PET-OMat-S+D3(BJ) (machine-learned potential) predicts that chalcostibite CuSbS2 (space group Pnma) (-2.4% biaxial strain in the (001) plane) has an energy relative to the unstrained structure of 7.162 meV atom⁻¹ and an average in-plane normal stress (+ tensile, − compressive) of -2.424 GPa.
WC gives BeZnGe2As4 (space group I-4, #82) (uniaxial strain ε = +1% along [110]) an energy relative to the unstrained structure of 0.745 meV atom⁻¹ and a σ_uniaxial (tensile > 0) of 1.153 GPa.
optB88-vdW predicts that Mg2Cd3S3Se2 (space group R3m) (+1.5% biaxial strain in the (0001) plane) has an energy relative to the unstrained structure of 3.103 meV atom⁻¹ and an average in-plane normal stress (+ tensile, − compressive) of 1.289 GPa.
DFT-r2SCAN predicts that HgBe3S2Se2 (space group Pmm2, #25) (-1.6% isotropic strain within the (001) plane) has an energy relative to the unstrained structure of 3.580 meV atom⁻¹ and an average in-plane normal stress (+ tensile, − compressive) of -2.005 GPa.
DFT-r2SCAN gives BeZnSeTe (space group Pmm2, #25) (uniaxial strain ε = +3.6% along [001]) an energy relative to the unstrained structure of 6.161 meV atom⁻¹ and a σ_uniaxial (tensile > 0) of 2.499 GPa.
MACE-MPA-0 (machine-learned potential) gives ordered ZnTe0.5Se0.5 (space group Cm, #8) (+2.4% equibiaxial strain in (001), other strain components zero) an energy relative to the unstrained structure of 5.255 meV atom⁻¹ and an average in-plane normal stress (+ tensile, − compressive) of 1.095 GPa.
PET-OMAD-S (machine-learned potential) gives Ag2HgGeS4 (space group I-42m, #121) (-1% isotropic strain within the (001) plane) an energy relative to the unstrained structure of 0.726 meV atom⁻¹ and an average in-plane normal stress (+ tensile, − compressive) of -0.520 GPa.
r²SCAN+D3(BJ)-ATM predicts that SrCu2SiS4 (space group I-42m, #121) (+1.2% isotropic strain within the (001) plane) has an energy relative to the unstrained structure of 1.556 meV atom⁻¹ and an average in-plane normal stress (+ tensile, − compressive) of 1.095 GPa.
DFT-PBEsol predicts that ordered Si0.5Sn0.5 (space group P-6m2, #187) (+1.6% isotropic strain within the (0001) plane) has an energy relative to the unstrained structure of 5.690 meV atom⁻¹ and an average in-plane normal stress (+ tensile, − compressive) of 2.076 GPa.
DFT-r2SCAN gives ordered Cs0.5Rb0.5Te (space group Pmc21, #26) (+1% isotropic strain within the (001) plane) an energy relative to the unstrained structure of 0.556 meV atom⁻¹ and an average in-plane normal stress (+ tensile, − compressive) of 0.201 GPa.
DFT-HSE06 predicts that yuanjiangite (AuSn) (+2.4% isotropic strain within the (0001) plane) (remark: doubtful) has an energy relative to the unstrained structure of 10.77 meV atom⁻¹.
PET-OMat-S (machine-learned potential) predicts that Mg4NiRh (space group Cmmm, #65) (-1% isotropic strain within the (010) plane) has an energy relative to the unstrained structure of 1.286 meV atom⁻¹ and an average in-plane normal stress (+ tensile, − compressive) of -1.262 GPa.
optB86b-vdW gives K2NiF4-type dicalcium silicate (+2% isotropic strain within the (100) plane) an energy relative to the unstrained structure of 7.828 meV atom⁻¹ and an average in-plane normal stress (+ tensile, − compressive) of 6.003 GPa.
Stillinger-Weber (force field) predicts that 4H-ZnS (space group P63mc) (-1% uniaxial strain along [11-20]) has an energy relative to the unstrained structure of 0.434 meV atom⁻¹ and a σ_uniaxial (tensile > 0) of -0.710 GPa.
PET-OMat-S (machine-learned potential) gives spinel silicon nitride (uniaxial strain ε = +3% along [111]) an energy relative to the unstrained structure of 16.21 meV atom⁻¹ and a σ_uniaxial (tensile > 0) of 20.18 GPa.
DFT-r2SCAN gives Si3Ge2Sn (space group I-4m2) (+1.2% uniaxial strain along [001]) an energy relative to the unstrained structure of 1.025 meV atom⁻¹ and a σ_uniaxial (tensile > 0) of 1.269 GPa.
DFT-PBEsol predicts that CsIrTe2 (space group R-3m, #166) (uniaxial strain ε = +1.5% along [0001]) has an energy relative to the unstrained structure of 0.952 meV atom⁻¹ and a σ_uniaxial (tensile > 0) of 0.679 GPa.
PET-OMat-S (machine-learned potential) predicts that KHBr2 (space group R-3m, #166) (ε = -3.6% along [1-100], all other strain components zero) has an energy relative to the unstrained structure of 1.696 meV atom⁻¹ and a σ_uniaxial (tensile > 0) of -0.391 GPa.
MACE-MPA-0 (machine-learned potential) gives chromium tetraboride (space group Immm, #71) (uniaxial strain ε = -1.6% along [100]) an energy relative to the unstrained structure of 2.564 meV atom⁻¹ and a σ_uniaxial (tensile > 0) of -6.874 GPa.
DFT-PBEsol gives Rb2HfCl2I4 (space group C2/m, #12) (uniaxial strain ε = +1% along [100]) an energy relative to the unstrained structure of 0.224 meV atom⁻¹ and a σ_uniaxial (tensile > 0) of 0.195 GPa.
DFT-PBEsol predicts that stannite copper zinc germanium selenide (uniaxial strain ε = -3.6% along [100]) has an energy relative to the unstrained structure of 4.145 meV atom⁻¹ and a σ_uniaxial (tensile > 0) of -1.663 GPa.
Stillinger-Weber (force field) gives ordered CdS0.2Se0.2Te0.6 (space group R3m, #160) (uniaxial strain ε = +1.6% along [0001]) an energy relative to the unstrained structure of 1.744 meV atom⁻¹ and a σ_uniaxial (tensile > 0) of 1.145 GPa.
rVV10 predicts that massicot (lead(II) oxide) (+1% equibiaxial strain in (100), other strain components zero) has an energy relative to the unstrained structure of 1.232 meV atom⁻¹ and an average in-plane normal stress (+ tensile, − compressive) of 0.957 GPa.
optB86b-vdW+U gives scheelite-type calcium molybdate (+2% isotropic strain within the (001) plane) an energy relative to the unstrained structure of 4.856 meV atom⁻¹ and an average in-plane normal stress (+ tensile, − compressive) of 3.103 GPa.